Crystal  Symmetry  System  Method  Work function [eV]
CrMnP2S6  C2  2D form, thickness of 2 layers  rev-vdW-DF2  4.7
PtCuAl4  Cmme  (110)-oriented surface, film 6.6 angstroms in thickness  PBEsol  4.5